DFT results

cyclo[C(CH3)(NCH3)N(CH3)Si] surface species on cobalt (0001)
functional: rev-vdW-DF2
net adsorbate charge (Bader partitioning of the electron density): -0.15 e
work function shift on adsorption at 1 adsorbate per 0.85 nm²: -1.31 eV
top harmonic vibrational frequency of the adsorbed species: 3004 1/cm

SiF4 on an otherwise clean Cu(100) surface, undissociated, 0.99 molecules/nm²
functional: r2SCAN+rVV10
Bader net charge on the adsorbed molecule or its fragments: -0.07 e
ΔΦ: -0.12 eV

SiH3 on Cl-precovered Ru(0001) (6.9 Cl/nm²), simulation cell of 1.02 nm² in the surface plane
functional: rev-vdW-DF2
net adsorbate charge (Bader partitioning of the electron density): 0.36 e
Δφ on adsorption: -0.11 eV
top harmonic vibrational frequency of the adsorbed species: 2165 1/cm

SiMe3(NMe2) adsorbed on bare α-Al2O3(1-102), undissociated, 0.82 molecules/nm²
functional: r2SCAN+rVV10
Bader net charge on the adsorbed molecule or its fragments: -0.02 e
vacuum level shift upon adsorption: -0.86 eV

cyclic surface species cyclo[CH2CH2CH2CHCHCH] on the mixed silicon/titanium-terminated Ti5Si3(0001) face
functional: rev-vdW-DF2
remark: the program warned about an electronic state
net adsorbate charge (Bader partitioning of the electron density): -0.59 e
work function shift on adsorption at 1 adsorbate per 1.44 nm²: -0.64 eV
top harmonic vibrational frequency of the adsorbed species: 3074 1/cm

CH2CHCCCHCHC adsorbed on Ir(100)
functional: rev-vdW-DF2
net adsorbate charge (Bader partitioning of the electron density): -0.75 e
work function shift on adsorption at 1 adsorbate per 1.19 nm²: -0.95 eV
top harmonic vibrational frequency of the adsorbed species: 3083 1/cm

CH3CH2CH2CH2 on θ-CuAl2(101), Al/Cu termination
functional: rev-vdW-DF2
net adsorbate charge (Bader partitioning of the electron density): -0.69 e
work function shift on adsorption at 1 adsorbate per 1.41 nm²: -0.17 eV
top harmonic vibrational frequency of the adsorbed species: 3000 1/cm

WOCl4 adsorbed on (112)-oriented, Si-terminated tetragonal WSi2 after prior adsorption of 7.2 H atoms/nm², simulation cell of 1.24 nm² in the surface plane
functional: rev-vdW-DF2
remark: the layer rearranges into a higher form than its reference, and a lower one may exist
net adsorbate charge (Bader partitioning of the electron density): -1.50 e
Δφ on adsorption: 0.76 eV
top harmonic vibrational frequency of the adsorbed species: 707 1/cm

EtOH adsorbed on graphite(0001), undissociated, 0.77 molecules/nm²
functional: r2SCAN+rVV10
Bader net charge on the adsorbed molecule or its fragments: -0.01 e
ΔΦ: 0.25 eV

SiH2Cl adsorbed on Co/Si-terminated CoSi(100) precovered with 1.9 (EtCp) per nm², 1.56 nm² cell
functional: rev-vdW-DF2
net adsorbate charge (Bader partitioning of the electron density): -0.13 e
Δφ on adsorption: 0.07 eV
top harmonic vibrational frequency of the adsorbed species: 2120 1/cm

MoO2F2* on CH3-precovered Mo(110), 7.1 CH3 nm⁻², simulation cell of 1.12 nm² in the surface plane
functional: rev-vdW-DF2
net adsorbate charge (Bader partitioning of the electron density): -2.06 e
Δφ on adsorption: 0.86 eV
top harmonic vibrational frequency of the adsorbed species: 581 1/cm

N2 adsorbed on Rh(111) precovered with 9.9 CO per nm², 1.01 nm² cell
functional: rev-vdW-DF2
net adsorbate charge (Bader partitioning of the electron density): -0.06 e
Δφ on adsorption: -0.07 eV
top harmonic vibrational frequency of the adsorbed species: 2219 1/cm

Si2H6(ads) on (Ni,Si)-terminated NiSi(111) with CO(ads) already present at 8.6 nm⁻², simulation cell of 1.16 nm² in the surface plane
functional: rev-vdW-DF2
remark: the surface itself rearranges
net adsorbate charge (Bader partitioning of the electron density): 0.04 e
Δφ on adsorption: -0.12 eV
top harmonic vibrational frequency of the adsorbed species: 2183 1/cm

adsorbed cyclo[CH(SiCl)CHCHCHCH] on ScSi(010) with Sc/Si termination (lattice axes ordered c < a < b)
functional: rev-vdW-DF2
remark: some starts fell apart, so it may be short-lived
net adsorbate charge (Bader partitioning of the electron density): -1.06 e
work function shift on adsorption at 1 adsorbate per 1.16 nm²: 0.51 eV